## TiRhAgAl (I-4m2), on the lattice of TiCoAgAl
LDA results
mean density of states in a window of roughly ±0.2 eV centred on E$_{F}$: 0.793 states/eV per atom
⟨v$_{F}$⟩: 2.683 10⁵ m/s

## NiBr$_{3}$ (R$\bar{3}$c)
LDA results
mean density of states in a window of roughly ±0.2 eV centred on E$_{F}$: 0.989 states/eV per atom